Task: estimate the DFT (PBEsol) result for PdMg (P4/mmm) (remark: doubtful).
Answer: average vF 7.866 10⁵ m/s

Task: estimate the PBE+U result for Mg17Gd2Tc4 (I-42m).
Answer: average volume per atom 22.4 Å³ per atom

Task: estimate the SevenNet-l3i5 (machine-learned potential) result for Na3Ta2NbO9 (P-3m1).
Answer: E_form -2.55 eV per atom

Task: estimate the DFT (PBEsol) result for MnFe2Pt4Pd5 (Pmmm).
Answer: total magnetic moment per atom 1.08 μ_B/atom

Q: What does GW (G0W0@PBE) give for silver(I) chloride (P6_3mc)?
A: The computed energy band gap is 2.52 eV.
Measurements on AgCl (Fm-3m) find a band gap of 3.25 eV (0 K, indirect).

Task: estimate the r2SCAN+rVV10 result for BiPb2TaO6 (Amm2) (remark: doubtful: it relaxed to a cell whose proportions differ from the given one's by over 8%).
Answer: average volume per atom 16.4 Å³ per atom

Task: estimate the MACE-MPA-0 (machine-learned potential) result for MnGeSeTe (R3m) (remark: not the ground state).
Answer: average volume per atom 24.0 Å³ per atom

Task: estimate the MACE-MPA-0 (machine-learned potential) result for Li4CdGeO4 (C2/m) (remark: without LO-TO splitting).
Answer: highest phonon wavenumber at q = 0 (without LO–TO splitting) 627 1/cm

Task: estimate the PET-OMat-S (machine-learned potential) result for NbTiN2 (P3m1).
Answer: minimum optical phonon frequency ω_min at the Γ point (imaginary modes negative) 124.9 1/cm

Q: What does AM05 give for LiPdGa2 (Fm-3m) (ε_biax = +2.4% in the (001) plane, all other strains zero) (remark: without LO-TO splitting)?
A: The highest phonon wavenumber at q = 0 (without LO–TO splitting) is 363 1/cm.

Task: estimate the GW (G0W0@PBE) result for InAl5P6 (Pmm2).
Answer: computed energy band gap 2.04 eV

Task: estimate the DFT (r2SCAN) result for cubic tricesium hexafluoroaluminate (uniaxially strained by -1% along [111]).
Answer: minimum optical phonon frequency ω_min at the Γ point (imaginary modes negative) -38.28 1/cm, average electronic part of the relative permittivity 2.210, long-wavelength refractive index n∞ averaged over polarisation directions 1.487 and signed birefringence (nε − nω) 0.001